DFT results

Calculations on orthorhombic Hf1 O3 (Cmcm, #63) (under biaxial strain of +1% in the (010) plane) with r2SCAN+D3(BJ) yield a median energy of optical transitions of 9.997 eV, a strain energy per atom of 2.228 meV atom⁻¹ and a mean in-plane stress σ∥ (positive = tensile) of 3.423 GPa.

With GW (G0W0@HSE06), we obtain for AgInTe2 (Pna21) a median energy of optical transitions of 4.348 eV.

With rev-vdW-DF2, we obtain for cubic N (Pa-3, #205) a median energy of optical transitions of 11.09 eV.

With DFT (r2SCAN), we obtain for SnCdSSe (P2/m) (-1.6% biaxial strain in the (001) plane) a median energy of optical transitions of 3.172 eV, a strain energy per atom of 3.883 meV atom⁻¹ and a mean in-plane stress σ∥ (positive = tensile) of -1.556 GPa.

With DFT (r2SCAN), we obtain for Sn2SSeTe2 (P2) a median energy of optical transitions of 2.196 eV.

Calculations on tetragonal ordered Cd₀.₂₅Zn₀.₇₅O (P-4m2, #115) with DFT (r2SCAN) yield a median energy of optical transitions of 5.233 eV.

Calculations on HgCd7S6Se2 (P3m1) with HSE06+BSE yield a median energy of optical transitions of 4.519 eV.

With hybrid DFT (HSE06), we obtain for Al2SSeTe (P1) (P1 order with 52% unlike pairs) a median energy of optical transitions of 6.373 eV.

With DFT (PBEsol), we obtain for monoclinic O2 Y1 (C2/m, #12) a median energy of optical transitions of 9.146 eV.

With r2SCAN+D3(BJ), we obtain for rhombohedral N2 O2 Pt1 (R-3m, #166) (-2.4% strain applied along the [1-100] axis) a median energy of optical transitions of 5.622 eV, a strain energy per atom of 5.075 meV atom⁻¹ and a uniaxial normal stress (compression negative) of -4.518 GPa.

Calculations on cubic H4 Si1 (I-43m, #217) with HSE06+BSE yield a median energy of optical transitions of 6.365 eV.

With DFT (r2SCAN), we obtain for rhombohedral Al1 Bi1 Cl6 (R-3, #148) a median energy of optical transitions of 6.840 eV.

Calculations on ThCuNO (P4/nmm) with DFT (PBEsol) yield a median energy of optical transitions of 4.162 eV.

Calculations on rhombohedral O3 Sb2 (R-3c, #167) with HSE06+BSE yield a median energy of optical transitions of 5.639 eV.

Calculations on perovskite BiInO₃ (Pna2₁, #33) (under biaxial strain of +1.5% in the (100) plane) with DFT (PBEsol) yield a median energy of optical transitions of 5.629 eV, a strain energy per atom of 1.932 meV atom⁻¹ and a mean in-plane stress σ∥ (positive = tensile) of 1.690 GPa.

Calculations on W3MoO12 (I4mm) (+1.2% uniaxial strain along [100]) with TASK yield a median energy of optical transitions of 5.332 eV.

Calculations on monoclinic Cs1 O8 Sb2 Ta1 (C2/m, #12) with LAK yield a median energy of optical transitions of 8.428 eV.

With SOGGA, we obtain for Na2TeF6 (P-31m) (P-31m order with 33% unlike pairs) a median energy of optical transitions of 5.227 eV.

Calculations on CdHg2Zn3Se6 (Pmm2) with Hartree-Fock yield a median energy of optical transitions of 12.55 eV.

With revM11, we obtain for tetragonal CsPbBr₃ a median energy of optical transitions of 12.38 eV.

Calculations on monoclinic Cu1 Nb1 O3 (P2₁/c, #14) (under biaxial strain of -2% in the (001) plane) with HLE16 yield a median energy of optical transitions of 3.846 eV.

With DFT (r2SCAN), we obtain for tetragonal Al1 Lu1 Se4 Zn1 (I-4, #82) (under 4 GPa) a median energy of optical transitions of 5.346 eV.

With DFT (PBEsol), we obtain for AgYS2O8 (C2/m) (on the lattice of AgInS2O8) a median energy of optical transitions of 10.52 eV.

Calculations on orthorhombic ordered PbSe₀.₅S₁.₅ (Pmc2₁, #26) with LAK yield a median energy of optical transitions of 4.203 eV.

With DFT (PBEsol), we obtain for rhombohedral F6 I1 K1 (R-3m, #166) a median energy of optical transitions of 7.695 eV.

Calculations on BaHfSb2O8 (P-3m1) with SCAN yield a median energy of optical transitions of 8.613 eV.

Calculations on γ-TeO₂ (+2% strain applied along the [001] axis) with HSE06+BSE yield a median energy of optical transitions of 6.214 eV.

With DFT (r2SCAN), we obtain for orthorhombic Bi2 O5 Pb1 (Cmc2₁, #36) (in the Bi₂GeO₅ lattice) a median energy of optical transitions of 6.240 eV.

With DFT (r2SCAN), we obtain for HfGeO4 (Cmmm) (-3.6% biaxial strain in the (100) plane) a median energy of optical transitions of 10.90 eV, a strain energy per atom of 54.80 meV atom⁻¹ and a mean in-plane stress σ∥ (positive = tensile) of -23.80 GPa.

Calculations on ilmenite-type CaSnO₃ ([1-100], [11-20] shear strain component = +1.5%) with BEEF-vdW yield a median energy of optical transitions of 8.769 eV.

With TASK, we obtain for NiAs-type BaO (P63/mmc) a median energy of optical transitions of 9.684 eV.

With DFT (r2SCAN), we obtain for tetragonal ordered Hg₀.₆Zn₀.₄S (I-4m2, #119) (in the Cd₃Zn₂S₅ lattice) a median energy of optical transitions of 5.112 eV.